[LAK on r²SCAN geometries] amorphous InGaZnO4 quenched at 270 K/ps, O atom (bonded to 3 In and 1 Ga at 1.95 to 2.29 Å), defect-free, quenched sample 3 (remark: such values missed their lab check; a learned potential made the glass): ¹⁷O C_Q = -2.39 MHz